First-principles data

With r2SCAN+rVV10, we obtain for Y₇Pt₂Se₂ (Imm2) a volume of 25.3 Å³ per atom. With DD-RSH-CAM with spin-orbit coupling, we obtain for Si₃As₄ (P-43m) a calculated excess of the least direct gap over the band gap by DD-RSH-CAM of 0.07 eV.